[HSE] C (Fd-3m), Ge on C's site: distance from the Ge atom to its nearest neighbour, C (charge 0) = 1.76 Å, displacement of the Ge atom from the lattice site (charge 0) = 0.00 Å